crystal, space group, case, method, result
WMo2VSe8, "Pmm2, #25", "neutral point defect Vac_Se (next to 2 Mo and 1 V), 24-atom simulation cell", rVV10, density of states N(E) averaged over approximately EF ± 0.4 eV 0.370 states/eV per atom; spin polarization near the Fermi level -5.05 %; net magnetic moment of the simulation cell (spin only) 0.992 μ_B; maximum local spin moment 0.669 μ_B
Ca3MgLa2Pt4, C222, -, revTPSS, density of states N(E) averaged over approximately EF ± 0.4 eV 0.582 states/eV per atom